| Crystal | Case | Functional | Remark | Binding energy Eb of the carbon 1s level with respect to the vacuum level of the surface without adsorbates (calibrated to one measured line) [eV] |
|---|---|---|---|---|
| adsorbate-free β-Si3N4(0001) | C atom (in C2H6N; bonded to 3 H and N; 1.7 Å above the adsorbate-free surface's top heavy atom) of reacted Ti(NMe2)4 (split into C6H18N3Ti (on N and Si) and C2H6N (on Si)), adsorbed at a surface density of 0.67 × 10¹⁴ per cm² | PBEsol ΔSCF on r2SCAN+rVV10 geometries | its lab check passed, but had no case like this; the surface is metastable, as it has a lower form; other products may be lower | 290.39 |
| (101) surface of α-cristobalite SiO2 with a single-silanol density of 4.9 nm⁻² | C atom (in C5H5FeO3; bonded to H, 2 C and Fe; one of 3 alike) of the adsorbed product of the step O-Fe(C5H5)* + O3 → O-Fe(C5H5O3)* (earlier: FeCp2 binds at O-H and loses Cp as CpH), adsorbed at a surface density of 0.61 × 10¹⁴ per cm² | HSE06 ΔSCF on r2SCAN+rVV10 geometries | its lab check passed, but had no case like this; the product may have lower forms; less sure, as electrons probably drifted into a level that the hole pulls down | 290.24 |
| (-111)-oriented monoclinic HfO2 after surface hydroxylation (2.3 × 10¹⁴ terminal and 2.3 × 10¹⁴ bridging OH groups/cm²) | C atom (in C11H19O2; bonded to 4 C; one of 2 alike) of reacted 2,2,6,6-tetramethyl-3,5-heptanedione (enol) (split into C11H19O2 (on Hf) and H (on O)), adsorbed at a surface density of 0.57 × 10¹⁴ per cm² | r2SCAN ΔSCF on r2SCAN+rVV10 geometries | its lab check passed, but had no case like this; other products may be lower | 290.55 |